First-principles data

## Y-substituted rutile TiO₂ with interstitial lithium (8-f.u. supercell, 1 Y_Ti, 1 Li_i), lowest in energy of the arrangements tried, relaxed to σ_ij = 0, P1 space group, indexed on the ideal rutile cell with a ≤ b
PBEsol on r2SCAN+rVV10 geometries results
remark: not checked against measurements
mean Ti Born charge Z* parallel to a: 5.04 e
average Born effective charge of Ti along the b axis: 5.40 e
average Born effective charge of Ti along the c axis: 6.69 e
mean Y Born charge Z* parallel to a: 4.14 e
average Born effective charge of Y along the b axis: 4.23 e
average Born effective charge of Y along the c axis: 5.03 e

## perovskite cell of 4 SrTiO₃ units with co-substitution of 1 Sr by La and 1 Ti by Al, configuration: lowest energy found, film orientation: (001), biaxial strain: +3%, space group: P1, axes: pseudocubic with a ≤ b
PBEsol on r2SCAN+rVV10 geometries results
remark: not checked against measurements; for one orientation of the dopants
mean Ti Born charge Z* parallel to a: 5.90 e
average Born effective charge of Ti along the b axis: 5.84 e
average Born effective charge of Ti along the c axis: 6.58 e
mean Al Born charge Z* parallel to a: 3.94 e
average Born effective charge of Al along the b axis: 3.90 e
average Born effective charge of Al along the c axis: 3.97 e

## anatase TiO2 with 1 Sr for Ti and 2 interstitial H in 8 formula units, lowest arrangement found, stress-free, space group P2, the ideal anatase cell's axes a ≤ b
PBEsol on r2SCAN+rVV10 geometries results
remark: not checked against measurements
mean Ti Born charge Z* parallel to a: 6.03 e
average Born effective charge of Ti along the b axis: 6.03 e
average Born effective charge of Ti along the c axis: 5.45 e
mean Sr Born charge Z* parallel to a: 2.48 e
average Born effective charge of Sr along the b axis: 2.48 e
average Born effective charge of Sr along the c axis: 2.82 e

## Ruddlesden-Popper phase Sr₃Ti₂O₇ with 4 Ca substituted for Sr in a cell of 2 formula units, lowest arrangement found, stress-free, space group Cmc21, the ideal Ruddlesden-Popper cell's axes a ≤ b
PBEsol on r2SCAN+rVV10 geometries results
remark: not checked against measurements
mean Ti Born charge Z* parallel to a: 6.89 e
average Born effective charge of Ti along the b axis: 6.89 e
average Born effective charge of Ti along the c axis: 5.88 e
mean O Born charge Z* parallel to a: -3.00 e
average Born effective charge of O along the b axis: -3.00 e
average Born effective charge of O along the c axis: -2.81 e